{"compound": "L12 Ni3In", "system": "sheared by +3.6% between the [110] and [001] axes", "method": "r²SCAN", "net magnetic moment [μB/atom]": 0.23}